DFT results

rev-vdW-DF2 predicts that the reaction Ru(dmpd)2* + O* → Ru(dmpd)* + CH3C(CH2)CHC(CH2)(CH3)O* on Ru(10-15) precovered with 5.9 O per nm² (1.69 nm² cell, dmpd: 2,4-dimethylpentadienyl) (remark: the layer rearranges into a higher form than its reference, and a lower one may exist; the search may have missed a lower arrangement of the layer; DFT didn't follow the whole path) has a d(Ru–C) at the transition state for the bond being cleaved of 2.45 Å, a dTS(C-O), forming bond of 3.75 Å, a magnitude of the TS imaginary frequency with the slab atoms held fixed of 86 cm⁻¹, a q_Bader(ads) at the TS of -0.89 e and a zero-point energy contribution to the forward activation barrier of 0.02 eV.